First-principles data

Within HSE06@PBE, Ge1 O8 Si3 in C2, monoclinic (-1.6% [010] uniaxial strain) is found to have a calculated Eg^dir of 6.843 eV.
Al3 Ga1 In2 N6 in Cm, monoclinic was studied in HSE06@PBE, where its calculated Eg^dir equals 2.880 eV.
Within PBE+D3(BJ), Pt2 S6 Sn1 in P-31m, trigonal is found to have a calculated Eg^dir of 0.996 eV.
Within DFT (r2SCAN), Nb1 O5 Ta1 in Pm, monoclinic is found to have a calculated Eg^dir of 2.879 eV.
SiCO4 in Cmmm (at 20 GPa) was studied in r2SCAN+rVV10, where its calculated Eg^dir equals 2.313 eV.
Within HSE06@PBE, Li2 O5 Si2 in Ccc2, orthorhombic (biaxially strained by +3% in the (001) plane, cell otherwise fixed) is found to have a calculated Eg^dir of 6.972 eV.
Within HSE03, Mo1 Si6 W2 in C222, orthorhombic (-1% (010) biaxial strain) (remark: doubtful: the gap is so narrow that the bands may be crossed or inverted) is found to have a calculated Eg^dir of 0.757 eV.
C6 Hf1 Si5 in P3m1, trigonal was studied in DFT (PBEsol), where its calculated Eg^dir equals 1.156 eV.
Within DFT (PBEsol), C1 O2 in P3221, trigonal is found to have a calculated Eg^dir of 6.311 eV.
LuGaYN3 in Imm2 was studied in PBE0@PBE, where its calculated Eg^dir equals 3.152 eV.
Within GW (G₀W₀@PBE), tetragonal PbTiO3 (+1.5% (001) biaxial strain) is found to have a calculated Eg^dir of 3.619 eV.
Within HSE06@PBE, zinc-blende InP in F-43m, cubic (+1% (001) biaxial strain) is found to have a calculated Eg^dir of 0.951 eV. When unstrained InP (F-43m) is measured, the band gap is 1.34 eV (298 K).
Hg2Cd2SeSTe2 in Pmm2 was studied in B3LYP, where its calculated Eg^dir equals 0.952 eV.
zinc-blende SiGe was studied in SCAN, where its calculated Eg^dir equals 2.114 eV.
GeCl2 in P-3m1 was studied in r2SCAN+rVV10, where its calculated Eg^dir equals 2.857 eV.
A sheet of LaOBiS2 (+1% biaxial strain in its plane) was studied in HSE06@PBE, where its calculated Eg^dir equals 1.335 eV.